Q: What does DFT-r2SCAN give for a random alloy of La1.5Gd0.5O3 (P-3m1)?
A: The mean nearest-neighbor La–O bond distance is 2.52 Å and the mean nearest-neighbor Gd–O bond distance is 2.45 Å.

Task: estimate the DFT-r2SCAN result for Ba₃Ge₅(110) (Cmcm) (top layer Ge, then Ba).
Answer: isotropic surface stress f (tensile positive) 0.2 N/m

Task: estimate the DFT-r2SCAN result for Sc₆Se₅S(10-1) (C2/m) (top layer Sc, then Sc₄Se₅S).
Answer: isotropic surface stress f (tensile positive) 2.6 N/m

Q: What does DFT-r2SCAN give for ZnSr₂TeO₆(110) (C2/m) (top layer half a plane of Zn, then O, from the bulk band edges)?
A: The electron affinity is 3.04 eV.